Relaxed structures from a DFT study of H2O adsorbed on Al/Co-terminated CoAl(110) precovered with 13.2 O per nm²

They can include metastable forms and reference structures, such as a clean host or a free molecule. Learned potentials proposed many of the starting structures, and made any amorphous part.

A slab (Al32Co32O12), relaxed in rev-vdW-DF2 with the first 32 atoms held:
76
Lattice="9.8332 0 0 -3.2777 9.2708 0 0 0 22.5" pbc="T T F"
Al 0 0 6
Co 2.458 0 6
Al 4.917 0 6
Co 7.375 0 6
Co -0.819 2.318 6
Al 1.639 2.318 6
Co 4.097 2.318 6
Al 6.555 2.318 6
Al -1.639 4.635 6
Co 0.819 4.635 6
Al 3.278 4.635 6
Co 5.736 4.635 6
Co -2.458 6.953 6
Al 0 6.953 6
Co 2.458 6.953 6
Al 4.917 6.953 6
Co 0.819 1.159 8.007
Al 3.278 1.159 8.007
Co 5.736 1.159 8.007
Al 8.194 1.159 8.007
Al 0 3.477 8.007
Co 2.458 3.477 8.007
Al 4.917 3.477 8.007
Co 7.375 3.477 8.007
Co -0.819 5.794 8.007
Al 1.639 5.794 8.007
Co 4.097 5.794 8.007
Al 6.555 5.794 8.007
Al -1.639 8.112 8.007
Co 0.819 8.112 8.007
Al 3.278 8.112 8.007
Co 5.736 8.112 8.007
Al 4.915 -0.001 9.823
Al -1.639 4.636 9.823
Al -0.001 0 10.05
Al 1.639 2.319 10.022
Al 6.555 2.319 10.002
Al 0 6.954 10.004
Al 4.916 6.954 10.021
Co 7.391 0.011 10.07
Co 4.1 2.338 10.069
Co 9.01 2.298 10.069
Co 0.836 4.646 10.068
Al 3.278 4.635 10.051
Co 5.719 4.626 10.068
Co 2.455 6.933 10.067
Co -2.456 6.973 10.069
Co -0.837 9.262 10.068
Co 5.581 0.927 11.752
Co 7.542 3.7 11.753
Co -0.977 5.562 11.754
Co 0.985 8.338 11.754
Co 0.838 1.186 11.91
Co 2.442 3.451 11.91
Co 4.117 5.819 11.909
Co 5.716 8.085 11.911
Al 8.077 1.242 12.406
Al 5.04 3.389 12.399
Al 1.52 5.877 12.4
Al -1.516 8.024 12.402
O 6.558 2.316 12.743
O 0.003 6.952 12.743
Al 3.478 1.016 13.123
Al -0.199 3.618 13.146
Al 6.756 5.652 13.123
Al 3.078 8.252 13.145
O 1.936 0.287 13.301
O -0.372 1.92 13.309
O 3.654 2.713 13.302
O 1.344 4.347 13.306
O 5.215 4.921 13.302
O 2.905 6.554 13.303
O 6.93 7.349 13.302
O 4.621 8.982 13.31
O -1.639 4.636 13.508
O 1.638 9.27 13.508

A slab (Al32Co32O12), relaxed in rev-vdW-DF2 with the first 32 atoms held:
76
Lattice="9.8332 0 0 -3.2777 9.2708 0 0 0 22.5" pbc="T T F"
Al 0 0 6
Co 2.458 0 6
Al 4.917 0 6
Co 7.375 0 6
Co -0.819 2.318 6
Al 1.639 2.318 6
Co 4.097 2.318 6
Al 6.555 2.318 6
Al -1.639 4.635 6
Co 0.819 4.635 6
Al 3.278 4.635 6
Co 5.736 4.635 6
Co -2.458 6.953 6
Al 0 6.953 6
Co 2.458 6.953 6
Al 4.917 6.953 6
Co 0.819 1.159 8.007
Al 3.278 1.159 8.007
Co 5.736 1.159 8.007
Al 8.194 1.159 8.007
Al 0 3.477 8.007
Co 2.458 3.477 8.007
Al 4.917 3.477 8.007
Co 7.375 3.477 8.007
Co -0.819 5.794 8.007
Al 1.639 5.794 8.007
Co 4.097 5.794 8.007
Al 6.555 5.794 8.007
Al -1.639 8.112 8.007
Co 0.819 8.112 8.007
Al 3.278 8.112 8.007
Co 5.736 8.112 8.007
Al -1.628 4.628 9.827
Al 1.652 9.261 9.863
Al 0.011 0.011 10.004
Co 7.396 0.027 10.038
Al 1.628 2.326 10.037
Al 6.553 2.323 10.002
Al 3.271 4.621 10.004
Co 2.439 6.924 10.038
Al 4.929 6.945 10.025
Al -0.006 6.954 10.002
Co 2.453 0.007 10.095
Co 4.088 2.321 10.095
Co 8.998 2.303 10.071
Co 5.713 4.61 10.074
Co 0.828 4.655 10.071
Co -2.442 6.984 10.074
Co 5.571 0.947 11.832
Co 7.428 3.784 11.76
Co -1.091 5.642 11.76
Co 0.964 8.338 11.831
Co 0.732 1.207 11.889
Co 2.384 3.543 11.889
Co 4.102 5.744 11.871
Co 5.784 8.124 11.871
Al 3.376 8.042 12.189
Al 7.99 1.33 12.435
Al 1.409 5.93 12.435
Al 4.991 3.435 12.5
Al -1.575 8.056 12.5
O 6.487 2.389 12.813
O -0.09 6.994 12.812
Al 3.161 1.241 12.886
Al -0.255 3.657 13.083
O 2.866 6.644 13.125
O 4.524 8.989 13.125
O 4.585 0.235 13.217
O 1.762 0.349 13.324
O -0.442 1.967 13.306
O 3.536 2.858 13.324
O 1.275 4.396 13.306
Al 6.698 5.694 13.262
O 5.157 4.971 13.377
O 6.865 7.388 13.376
O 8.148 4.668 13.503

A slab (Al32Co32O12), relaxed in rev-vdW-DF2 with the first 32 atoms held:
76
Lattice="9.8332 0 0 -3.2777 9.2708 0 0 0 22.5" pbc="T T F"
Al 0 0 6
Co 2.458 0 6
Al 4.917 0 6
Co 7.375 0 6
Co -0.819 2.318 6
Al 1.639 2.318 6
Co 4.097 2.318 6
Al 6.555 2.318 6
Al -1.639 4.635 6
Co 0.819 4.635 6
Al 3.278 4.635 6
Co 5.736 4.635 6
Co -2.458 6.953 6
Al 0 6.953 6
Co 2.458 6.953 6
Al 4.917 6.953 6
Co 0.819 1.159 8.007
Al 3.278 1.159 8.007
Co 5.736 1.159 8.007
Al 8.194 1.159 8.007
Al 0 3.477 8.007
Co 2.458 3.477 8.007
Al 4.917 3.477 8.007
Co 7.375 3.477 8.007
Co -0.819 5.794 8.007
Al 1.639 5.794 8.007
Co 4.097 5.794 8.007
Al 6.555 5.794 8.007
Al -1.639 8.112 8.007
Co 0.819 8.112 8.007
Al 3.278 8.112 8.007
Co 5.736 8.112 8.007
Al 3.291 4.626 9.866
Al -3.265 9.261 9.866
Co 2.468 0.036 10.036
Al 1.628 2.325 9.995
Co 4.066 2.296 10.035
Al 6.557 2.317 10.04
Al -1.632 4.63 9.97
Co 5.746 4.672 10.035
Co 7.344 6.932 10.036
Al 0.001 6.952 10.041
Al 4.906 6.96 9.994
Al 1.646 9.266 9.97
Co -0.815 2.329 10.102
Co 0.81 4.628 10.103
Co 2.462 6.964 10.103
Co 4.088 9.263 10.102
Co 0.6 0.991 11.84
Co 2.545 3.738 11.841
Co 3.88 5.626 11.841
Co 5.821 8.374 11.84
Co 5.654 1.13 11.86
Co 7.375 3.564 11.86
Co -0.902 5.766 11.86
Co 0.819 8.199 11.86
Al 4.972 3.437 12.17
Al -1.585 8.074 12.172
Al 2.993 1.36 12.505
Al 6.272 5.995 12.505
Al 0.027 3.457 12.622
Al 3.305 8.093 12.621
O 1.502 2.414 12.886
Al 1.452 5.927 12.949
O 4.78 7.05 12.886
Al 8.007 1.291 12.952
O 4.459 2.062 13.142
O 6.097 4.38 13.142
O -2.096 6.697 13.143
O -0.458 9.015 13.143
O 9.441 0.277 13.205
O 2.885 4.913 13.205
O 6.626 0.394 13.405
O 8.393 2.892 13.405
O 0.071 5.029 13.404
O 1.837 7.527 13.404

A slab (Al32Co32O12, net moment 7.1 μB), relaxed in rev-vdW-DF2 with the first 32 atoms held:
76
Lattice="9.8332 0 0 -3.2777 9.2708 0 0 0 22.5" pbc="T T F"
Al 0 0 6
Co 2.458 0 6
Al 4.917 0 6
Co 7.375 0 6
Co -0.819 2.318 6
Al 1.639 2.318 6
Co 4.097 2.318 6
Al 6.555 2.318 6
Al -1.639 4.635 6
Co 0.819 4.635 6
Al 3.278 4.635 6
Co 5.736 4.635 6
Co -2.458 6.953 6
Al 0 6.953 6
Co 2.458 6.953 6
Al 4.917 6.953 6
Co 0.819 1.159 8.007
Al 3.278 1.159 8.007
Co 5.736 1.159 8.007
Al 8.194 1.159 8.007
Al 0 3.477 8.007
Co 2.458 3.477 8.007
Al 4.917 3.477 8.007
Co 7.375 3.477 8.007
Co -0.819 5.794 8.007
Al 1.639 5.794 8.007
Co 4.097 5.794 8.007
Al 6.555 5.794 8.007
Al -1.639 8.112 8.007
Co 0.819 8.112 8.007
Al 3.278 8.112 8.007
Co 5.736 8.112 8.007
Al 4.916 0 9.827
Al -1.639 4.636 9.827
Al 1.638 2.318 9.925
Al 4.916 6.953 9.925
Al 6.555 2.318 10.009
Al 0 6.953 10.009
Al -0.001 0 10.087
Co 7.4 0.004 10.086
Co 4.091 2.344 10.087
Co 9.019 2.292 10.086
Co 0.845 4.639 10.086
Al 3.277 4.636 10.087
Co 5.709 4.632 10.087
Co 2.463 6.928 10.086
Co -2.464 6.979 10.087
Co -0.846 9.268 10.087
Co 5.57 0.924 11.762
Co 7.539 3.712 11.762
Co -0.986 5.56 11.762
Co 0.985 8.346 11.762
Co 0.944 1.337 11.954
Co 2.332 3.299 11.954
Co 4.222 5.972 11.954
Co 5.609 7.934 11.954
Al 8.065 1.25 12.413
Al 5.045 3.385 12.414
Al 1.509 5.886 12.413
Al -1.511 8.021 12.414
O 6.555 2.318 12.754
O -0.001 6.953 12.754
Al 3.507 0.996 13.219
Al -0.23 3.639 13.218
Al 6.785 5.631 13.221
Al 3.047 8.275 13.221
O 1.943 0.283 13.322
O -0.382 1.927 13.321
O 3.658 2.709 13.322
O 1.333 4.353 13.322
O 5.221 4.918 13.322
O 2.896 6.562 13.322
O 6.936 7.344 13.322
O 4.611 8.988 13.322
O 4.916 0 13.631
O -1.639 4.635 13.631

A slab (Al32Co32H2O13), relaxed in rev-vdW-DF2 with the first 32 atoms held:
79
Lattice="9.8332 0 0 -3.2777 9.2708 0 0 0 22.5" pbc="T T F"
Al 0 0 6
Co 2.458 0 6
Al 4.917 0 6
Co 7.375 0 6
Co -0.819 2.318 6
Al 1.639 2.318 6
Co 4.097 2.318 6
Al 6.555 2.318 6
Al -1.639 4.635 6
Co 0.819 4.635 6
Al 3.278 4.635 6
Co 5.736 4.635 6
Co -2.458 6.953 6
Al 0 6.953 6
Co 2.458 6.953 6
Al 4.917 6.953 6
Co 0.819 1.159 8.007
Al 3.278 1.159 8.007
Co 5.736 1.159 8.007
Al 8.194 1.159 8.007
Al 0 3.477 8.007
Co 2.458 3.477 8.007
Al 4.917 3.477 8.007
Co 7.375 3.477 8.007
Co -0.819 5.794 8.007
Al 1.639 5.794 8.007
Co 4.097 5.794 8.007
Al 6.555 5.794 8.007
Al -1.639 8.112 8.007
Co 0.819 8.112 8.007
Al 3.278 8.112 8.007
Co 5.736 8.112 8.007
Al 4.909 0.005 9.906
Al 8.183 4.644 9.857
Al 0.036 0.035 9.978
Co 7.402 0.016 9.968
Al 6.541 2.319 10.033
Al 3.257 4.59 9.978
Co 2.452 6.922 9.969
Al -0.006 6.966 10.033
Al 4.914 6.955 9.967
Co 2.482 0.007 10.099
Al 1.624 2.328 10.058
Co 4.098 2.293 10.099
Co 9.004 2.301 10.086
Co 5.697 4.609 10.081
Co 0.832 4.651 10.086
Co -2.446 6.999 10.082
Co 5.908 0.756 11.841
Co 7.478 3.774 11.838
Co -1.065 5.599 11.839
Co 3.954 5.842 11.765
Co 1.256 8.084 11.842
Co 5.643 8.23 11.765
Co 0.864 1.103 11.91
Co 2.525 3.453 11.91
Al 6.334 5.951 12.239
Al 8.197 1.49 12.381
Al 1.328 5.681 12.382
Al 5.119 3.452 12.5
Al -1.55 7.929 12.502
Al 3.607 0.925 12.819
O 2.624 6.823 12.806
O 4.275 9.158 12.806
O 6.575 2.344 12.859
O -0.019 6.926 12.859
Al 0.275 3.283 13.147
O 2.055 0.242 13.21
O 3.734 2.617 13.209
O -1.158 4.296 13.162
O 5.101 5.098 13.264
O 6.724 7.398 13.266
O -0.271 1.682 13.494
O 1.602 4.331 13.494
O 1.7 9.228 13.577
Al 3.159 8.196 13.724
H 4.485 6.31 14.476
H 5.382 7.568 14.467
O 4.45 7.284 14.76

A slab (Al32Co32H2O13), relaxed in rev-vdW-DF2 with the first 32 atoms held:
79
Lattice="9.8332 0 0 -3.2777 9.2708 0 0 0 22.5" pbc="T T F"
Al 0 0 6
Co 2.458 0 6
Al 4.917 0 6
Co 7.375 0 6
Co -0.819 2.318 6
Al 1.639 2.318 6
Co 4.097 2.318 6
Al 6.555 2.318 6
Al -1.639 4.635 6
Co 0.819 4.635 6
Al 3.278 4.635 6
Co 5.736 4.635 6
Co -2.458 6.953 6
Al 0 6.953 6
Co 2.458 6.953 6
Al 4.917 6.953 6
Co 0.819 1.159 8.007
Al 3.278 1.159 8.007
Co 5.736 1.159 8.007
Al 8.194 1.159 8.007
Al 0 3.477 8.007
Co 2.458 3.477 8.007
Al 4.917 3.477 8.007
Co 7.375 3.477 8.007
Co -0.819 5.794 8.007
Al 1.639 5.794 8.007
Co 4.097 5.794 8.007
Al 6.555 5.794 8.007
Al -1.639 8.112 8.007
Co 0.819 8.112 8.007
Al 3.278 8.112 8.007
Co 5.736 8.112 8.007
Al -1.632 4.63 9.906
Al 1.65 9.263 9.857
Al 0.02 0.045 9.978
Al 6.569 2.317 10.033
Al 3.242 4.601 9.978
Co 5.708 4.62 9.968
Al 0.005 6.94 10.033
Co -2.453 6.984 9.969
Al 4.918 6.952 9.967
Co 7.414 0.027 10.081
Co -0.821 2.343 10.099
Al 1.653 2.308 10.058
Co 4.107 2.335 10.086
Co 0.795 4.629 10.099
Co 2.446 6.908 10.081
Co -0.832 9.256 10.086
Co 5.631 0.864 11.838
Co 7.202 3.881 11.841
Co 4.189 5.677 11.765
Co -1.258 5.823 11.842
Co 5.878 8.065 11.765
Co 1.064 8.309 11.838
Co 0.752 1.183 11.91
Co 2.413 3.532 11.91
Al 3.498 7.956 12.237
Al 4.913 3.147 12.382
Al -1.329 8.226 12.382
Al 7.991 1.184 12.498
Al 1.548 5.977 12.498
Al -0.332 3.711 12.821
O 5.557 4.75 12.806
O 7.208 7.085 12.807
O 6.535 2.292 12.857
O 0.017 6.982 12.858
Al 3.004 1.353 13.144
O 4.437 0.339 13.162
O -0.457 2.019 13.208
O 1.222 4.394 13.208
O 3.105 6.51 13.264
O 4.73 8.81 13.264
O 1.676 0.306 13.494
O 3.548 2.954 13.493
O 8.132 4.68 13.58
Al 6.673 5.712 13.726
H 4.449 6.337 14.469
H 5.342 7.599 14.471
O 5.38 6.624 14.76

A slab (Al32Co32H2O13), relaxed in rev-vdW-DF2 with the first 32 atoms held:
79
Lattice="9.8332 0 0 -3.2777 9.2708 0 0 0 22.5" pbc="T T F"
Al 0 0 6
Co 2.458 0 6
Al 4.917 0 6
Co 7.375 0 6
Co -0.819 2.318 6
Al 1.639 2.318 6
Co 4.097 2.318 6
Al 6.555 2.318 6
Al -1.639 4.635 6
Co 0.819 4.635 6
Al 3.278 4.635 6
Co 5.736 4.635 6
Co -2.458 6.953 6
Al 0 6.953 6
Co 2.458 6.953 6
Al 4.917 6.953 6
Co 0.819 1.159 8.007
Al 3.278 1.159 8.007
Co 5.736 1.159 8.007
Al 8.194 1.159 8.007
Al 0 3.477 8.007
Co 2.458 3.477 8.007
Al 4.917 3.477 8.007
Co 7.375 3.477 8.007
Co -0.819 5.794 8.007
Al 1.639 5.794 8.007
Co 4.097 5.794 8.007
Al 6.555 5.794 8.007
Al -1.639 8.112 8.007
Co 0.819 8.112 8.007
Al 3.278 8.112 8.007
Co 5.736 8.112 8.007
Al 4.91 0.004 9.812
Al -1.629 4.628 9.897
Al 0.015 0.032 10.034
Al 1.654 2.307 10.037
Co 4.111 2.333 10.048
Al 6.575 2.321 10.021
Al 3.252 4.611 10.034
Co 5.709 4.633 9.975
Al 0.003 6.934 10.021
Co -2.465 6.979 9.976
Al 4.908 6.959 9.981
Co -0.829 9.252 10.048
Co 7.411 0.014 10.098
Co -0.814 2.337 10.106
Co 0.803 4.624 10.106
Co 2.457 6.914 10.099
Co 5.626 0.857 11.754
Co 7.241 3.86 11.829
Co -1.225 5.792 11.83
Co 4.177 5.761 11.831
Co 5.795 8.048 11.83
Co 1.068 8.316 11.754
Co 0.852 1.182 11.931
Co 2.447 3.438 11.931
Al 4.941 3.144 12.297
Al -1.317 8.2 12.298
Al 8.058 1.159 12.473
Al 1.595 5.924 12.474
O 6.583 2.26 12.784
Al -0.278 3.673 12.823
O 5.536 4.736 12.846
O 0.064 6.946 12.784
O 7.214 7.107 12.846
Al 3.205 8.164 12.918
O -0.39 1.98 13.217
O 1.282 4.344 13.217
Al 3.559 0.959 13.274
O 1.968 0.296 13.424
O 3.655 2.681 13.423
O 3.082 6.475 13.407
O 4.755 8.845 13.405
O 1.747 9.195 13.508
O 8.177 4.647 13.561
Al 6.721 5.677 13.697
H 4.558 6.252 14.602
H 5.46 7.523 14.618
O 5.489 6.545 14.856

A slab (Al32Co32O12, net moment 4.4 μB), relaxed in rev-vdW-DF2 with the first 32 atoms held:
76
Lattice="9.8332 0 0 -3.2777 9.2708 0 0 0 22.5" pbc="T T F"
Al 0 0 6
Co 2.458 0 6
Al 4.917 0 6
Co 7.375 0 6
Co -0.819 2.318 6
Al 1.639 2.318 6
Co 4.097 2.318 6
Al 6.555 2.318 6
Al -1.639 4.635 6
Co 0.819 4.635 6
Al 3.278 4.635 6
Co 5.736 4.635 6
Co -2.458 6.953 6
Al 0 6.953 6
Co 2.458 6.953 6
Al 4.917 6.953 6
Co 0.819 1.159 8.007
Al 3.278 1.159 8.007
Co 5.736 1.159 8.007
Al 8.194 1.159 8.007
Al 0 3.477 8.007
Co 2.458 3.477 8.007
Al 4.917 3.477 8.007
Co 7.375 3.477 8.007
Co -0.819 5.794 8.007
Al 1.639 5.794 8.007
Co 4.097 5.794 8.007
Al 6.555 5.794 8.007
Al -1.639 8.112 8.007
Co 0.819 8.112 8.007
Al 3.278 8.112 8.007
Co 5.736 8.112 8.007
Al -1.6 4.608 9.822
Al 1.65 9.263 9.863
Al 0.009 0.01 10.008
Co 7.394 0.027 10.042
Al 1.628 2.325 10.04
Al 6.551 2.313 9.991
Al 3.271 4.623 10.008
Co 2.439 6.926 10.042
Al 0.003 6.959 9.991
Al 4.92 6.951 10.023
Co 2.446 0.006 10.1
Co 4.087 2.327 10.099
Co 8.997 2.301 10.073
Co 5.726 4.614 10.101
Co 0.829 4.657 10.073
Co -2.442 6.969 10.101
Co 5.559 0.957 11.833
Co 7.349 3.837 11.752
Co -1.168 5.699 11.752
Co 0.952 8.347 11.833
Co 0.718 1.214 11.892
Co 2.373 3.554 11.892
Co 4.107 5.749 11.878
Co 5.782 8.118 11.878
Al 3.369 8.048 12.19
Al 7.966 1.333 12.418
Al 1.399 5.951 12.418
Al 4.952 3.444 12.543
Al -1.595 8.09 12.543
O 6.47 2.409 12.811
O -0.114 7.003 12.812
Al 3.129 1.264 12.88
Al -0.301 3.69 13.079
O 2.861 6.645 13.125
O 4.521 8.994 13.125
O 4.552 0.258 13.212
O -0.472 1.995 13.276
O 1.239 4.415 13.276
O 1.737 0.38 13.359
O 3.499 2.872 13.359
O 5.141 4.979 13.416
Al 6.682 5.706 13.364
O 6.853 7.401 13.417
O 8.124 4.685 13.554
